Measurements on Y2S3 (P21/m) find a formation enthalpy of -1180 kJ/mol, or -2.446 eV/atom (298 K). At the r2SCAN+rVV10 level, Y₂S₃ (No. 12) shows a formation energy per atom of -2.39 eV/atom. According to r2SCAN, Mn6Ga29 (P-1) has a formation energy per atom of -0.07 eV/atom. According to r2SCAN+rVV10, Rb₂GeP₂ (No. 72) has a formation energy per atom of -0.49 eV/atom. According to r2SCAN, Au₁₂Zn₅Al₂ (No. 12) has a formation energy per atom of -0.22 eV/atom. At the r2SCAN level, LaPd₂Si₂ (No. 139) shows a formation energy per atom of -0.96 eV/atom. According to r2SCAN, NaBiWMoO₈ (No. 82) has a formation energy per atom of -2.10 eV/atom. According to r2SCAN, Ac₂ReO₅ (No. 87) has a formation energy per atom of -3.06 eV/atom. At the r2SCAN level, LaIrZnAl (No. 160) shows a formation energy per atom of -0.69 eV/atom. According to r2SCAN, Mg₃Mo₂Al₁₈ (No. 227) has a formation energy per atom of -0.16 eV/atom. At the r2SCAN+rVV10 level, RbCuSbCl₆ (No. 1) shows a formation energy per atom of -1.24 eV/atom. At the r2SCAN+rVV10 level, K₂SiSeS₂ (No. 12) shows a formation energy per atom of -1.25 eV/atom. At the r2SCAN+U level, SrLa₂Cr₂O₇ (No. 139) shows a formation energy per atom of -3.17 eV/atom. At the r2SCAN level, YMg₅Ag₆ (No. 10) shows a formation energy per atom of -0.21 eV/atom. At the r2SCAN+U+rVV10 level, CsNaV2Br8 (R-3) shows a formation energy per atom of -1.29 eV/atom. According to r2SCAN, HfZrSi2 (Pmc21) has a formation energy per atom of -0.92 eV/atom. According to r2SCAN+rVV10, InTa2Se4 (Imm2) has a formation energy per atom of -0.83 eV/atom. At the r2SCAN level, Cs₃Na₂HgF₉ (No. 164) shows a formation energy per atom of -2.37 eV/atom. According to r2SCAN, Ti2ReOs (Fm-3m) has a formation energy per atom of -0.62 eV/atom. At the r2SCAN level, CsNaRe₂O₈ (No. 164) shows a formation energy per atom of -2.01 eV/atom. According to r2SCAN, CaLa₄Ru (No. 11) has a formation energy per atom of -0.10 eV/atom. According to r2SCAN, BaCu₂F₇ (No. 15) has a formation energy per atom of -2.55 eV/atom. Experiment gives EuBr2 (P4/n) a formation enthalpy of -719.6 kJ/mol (tetragonal, 298.15 K). At the r2SCAN+rVV10 level, EuBr₂ (No. 85) shows a formation energy per atom of -2.33 eV/atom. When CaF2 (fluorite, Fm-3m) is measured, the formation enthalpy is -1219.6 kJ/mol, or -4.2134 eV/atom (298.15 K). According to r2SCAN, CaF₂ (No. 189) has a formation energy per atom of -4.20 eV/atom. According to r2SCAN+rVV10, Cs₂SrCaBr₆ (No. 225) has a formation energy per atom of -2.26 eV/atom. According to r2SCAN, Np₂Tc₃Si₄ (No. 14) has a formation energy per atom of -0.65 eV/atom. At the r2SCAN level, TiPdB (No. 63) shows a formation energy per atom of -0.81 eV/atom. At the r2SCAN+U level, low-temperature clinopyroxene LiCrSi₂O₆ shows a formation energy per atom of -2.85 eV/atom. At the r2SCAN level, Ca₂Pt₃Si (No. 166) shows a formation energy per atom of -1.06 eV/atom. At the r2SCAN+rVV10 level, Hg₃GaBr (No. 5) shows a formation energy per atom of -0.18 eV/atom. According to r2SCAN, CaMg₃Ge₂ (No. 12) has a formation energy per atom of -0.41 eV/atom. At the r2SCAN+rVV10 level, RbRuS₂ (No. 15) shows a formation energy per atom of -0.78 eV/atom. According to r2SCAN, CaY3Mn4Si4 (P4mm) has a formation energy per atom of -0.61 eV/atom.